DFT results

B8 BaO
functional: LDA
me*: 0.53 mₑ
experiment: BaO (phase not stated): electron mass = 0.59 m_e (600 K, Hall mobility)

Hf2ZrS6 (hafnium zirconium sulfide), 2D form, strained +0.75% along both in-plane axes
functional: GGA-PBE
remark: doubtful
me*: 0.47 mₑ

Bi2Se3 (bismuth selenide), 2D form
functional: r²SCAN
me*: 0.13 mₑ

ordered Zr0.5Hf0.5S1.5Se0.5 (P3m1)
functional: PBE+D3(BJ)
me*: 0.59 mₑ